DFT (r2SCAN) run on CdAl4As4S (R3m) finished: electron effective mass = 0.37 m_e
r2SCAN+rVV10 run on K3Tl2Br5 (C2/m) finished: electron effective mass = 0.85 m_e
DFT (r2SCAN) run on Cs2KGa3F12 (R-3m) finished: electron effective mass = 0.55 m_e
DFT (r2SCAN) run on Na2DyPuO6 (R3) finished: electron effective mass = 7.50 m_e
r2SCAN+rVV10 run on Sr4Se3S (P4/mmm) finished: electron effective mass = 0.40 m_e
r2SCAN+U run on hexagonal cesium manganese fluoride (P63/mmc) finished: electron effective mass = 0.47 m_e
r2SCAN+rVV10 run on Ba2SeS (I41/amd) finished: electron effective mass = 0.43 m_e
r2SCAN+rVV10 run on Ba8AsP3Cl4 (R-3m) finished: electron effective mass = 0.48 m_e
DFT (r2SCAN) run on Cs2PbCdF6 (Fm-3m) finished: electron effective mass = 0.77 m_e
r2SCAN+rVV10 run on MgCdTe2 (Amm2) finished: electron effective mass = 0.20 m_e
r2SCAN+rVV10 run on MgSn3Br8 (C222) finished: electron effective mass = 0.30 m_e
r2SCAN+rVV10 run on C11H12Cl2N6O (P-1) finished: electron effective mass = 4.00 m_e
r2SCAN+U run on Ra4CaMn2MoO12 (R3m) finished: electron effective mass = 7.20 m_e
r2SCAN+rVV10 run on HgAlTeBr (P3m1) finished: electron effective mass = 0.34 m_e
r2SCAN+U run on SrV3O7 (Pnma) finished: electron effective mass = 13.00 m_e
r2SCAN+rVV10 run on NaSCN·2H2O (C2/c) finished: electron effective mass = 0.67 m_e